Within transition-state theory on rev-vdW-DF2//r2SCAN+rVV10, Mo(CO)6 adsorbed on a full inhibitor layer of trimethoxy(phenyl)silane (bound by SiPh(OMe)3 → SiC9H13O3* + ½ H2; 1.3 per nm²), less one molecule per cell, on pristine Mo(110) (1.54 nm² cell) (remark: not checked against measurements; the adsorbed molecule has taken so much charge that it has all but reacted; with estimated vibrations) is found to have an Arrhenius activation energy for molecular desorption (250 °C) of 4.93 eV, a base-10 logarithm of the rate constant for desorption of the intact molecule in s⁻¹ at 150 °C of -38.2, a base-10 logarithm of the rate constant for desorption of the intact molecule in s⁻¹ at 250 °C of -26.9 and a base-10 logarithm of the rate constant for desorption of the intact molecule in s⁻¹ at 350 °C of -19.3.

gaseous BFCl2 (name: dichlorofluoroborane) was studied in binary-encounter-Bethe (BEB) theory on Hartree-Fock orbitals with an ωB97M-V threshold (remark: not checked against measurements), where its total electron-impact ionization cross section at 200 eV equals 6.47 Å², its total electron-impact ionization cross section at 500 eV equals 3.88 Å² and its total electron-impact ionization cross section at 1000 eV equals 2.37 Å².